First-principles data

| compound | system | theory | C-O distance in the transition state (breaking bond) [Å] | magnitude of the transition state's imaginary frequency (rigid slab) [cm-1] | net Bader charge on the adsorbate in the transition state [e] | zero-point correction to the forward barrier [eV] |
|---|---|---|---|---|---|---|
| CH₃OH* → CH₃* + OH* on PF₃-precovered Mo(110) (3.6 PF₃/nm²) | 1.12 nm² of surface per periodic cell | rev-vdW-DF2 | 2.13 | 417 | -0.33 | -0.17 |